| Compound | Symmetry | Theory | Remark | Result | lab value |
|---|---|---|---|---|---|
| Fe6C3N2 | R-3m | MACE-MPA-0 (machine-learned potential) | doubtful: it relaxed to a cell whose proportions differ from the given one's by over 8% | modulus of rigidity (Hill average) 17.19 GPa; Hill-averaged Young's modulus 49.76 GPa; C11 188.4 GPa; C12 158.1 GPa; C13 136.2 GPa; C33 175.9 GPa | - |
| In3GaSb4 | I212121 | PET-OMat-S (machine-learned potential) | - | modulus of rigidity (Hill average) 19.31 GPa; Hill-averaged Young's modulus 49.57 GPa; maximum zone-centre vibrational frequency of the computational cell 190.0 cm^-1; relative energy E_rel (reference: P-4m2 ordering) -2.834 meV per atom; isotropic Poisson ratio (VRH) 0.284; theoretical Vickers hardness (H_v, empirical model) 2.916 GPa | - |
| MgAgScSe3 | Cm | r2SCAN | - | modulus of rigidity (Hill average) 10.42 GPa; Hill-averaged Young's modulus 29.23 GPa; isotropic Poisson ratio (VRH) 0.403; v_L (polycrystal) 3.897 km/s; shear sound speed (polycrystalline) 1.574 km/s | - |
| Ga3AlPAs3 | P3m1 | r2SCAN | - | modulus of rigidity (Hill average) 47.92 GPa; Hill-averaged Young's modulus 119.0 GPa; C11 146.8 GPa; C12 48.67 GPa; C13 31.62 GPa | - |
| hcp Al | P63/mmc | EAM (force field) | - | modulus of rigidity (Hill average) 31.61 GPa; Hill-averaged Young's modulus 84.10 GPa; total-energy difference E − E_Pm-3n 16.65 meV per atom; isotropic Poisson ratio (VRH) 0.330; v_L (polycrystal) 6.831 km/s; shear sound speed (polycrystalline) 3.440 km/s | Al (Fm-3m): Young's modulus = 68 GPa (bonding wire), Poisson's ratio = 0.34 (pure, soft), longitudinal speed of sound = 6320 m/s (acoustic wave velocities), transverse speed of sound = 3.04 km/s (approximate); Al (fcc, Fm-3m): shear modulus = 26.1 GPa (polycrystal) |
| Hg2ZnO3 | Cmc21 | SevenNet-l3i5 (machine-learned potential) | - | modulus of rigidity (Hill average) 17.31 GPa; Hill-averaged Young's modulus 49.00 GPa; isotropic Poisson ratio (VRH) 0.415; v_L (polycrystal) 3.690 km/s; shear sound speed (polycrystalline) 1.405 km/s; Θ_D (elastic) 187.4 K | - |
| FeAuAs4 | P2/m | SevenNet-l3i5 (machine-learned potential) | doubtful: it relaxed to a cell whose proportions differ from the given one's by over 8% | modulus of rigidity (Hill average) 28.83 GPa; Hill-averaged Young's modulus 79.82 GPa; isotropic Poisson ratio (VRH) 0.384; v_L (polycrystal) 4.308 km/s; shear sound speed (polycrystalline) 1.867 km/s; Θ_D (elastic) 237.5 K | - |
| NiTaNb2W4 | C2/m | PET-OMat-S (machine-learned potential) | - | modulus of rigidity (Hill average) 75.19 GPa; Hill-averaged Young's modulus 203.6 GPa; isotropic Poisson ratio (VRH) 0.354; v_L (polycrystal) 4.749 km/s; shear sound speed (polycrystalline) 2.259 km/s; Θ_D (elastic) 298.1 K | - |